Computed values

compound & space group & case & theory & energy of formation [eV] \\
\hline
Sc$_{3}$Co$_{2}$Zn$_{3}$ & P-62m & Zn$_\text{Sc}^{×}$, 24-atom supercell, referenced to the pure elements & PBEsol & 1.21 \\